DFT results

* ThFe2Co3 (space group Cmmm): r2SCAN density ρ 9.76 g/cc, ΔE vs. competing phases 150 meV atom⁻¹, cohesive energy E_c 4.96 eV atom⁻¹, DOS(E_F) 0.71 per eV per atom
* orthorhombic LaNi2Al3 (space group Cmcm, no. 63): r2SCAN density ρ 5.54 g/cc, ΔE vs. competing phases -22 meV atom⁻¹, cohesive energy E_c 4.66 eV atom⁻¹, DOS(E_F) 0.42 per eV per atom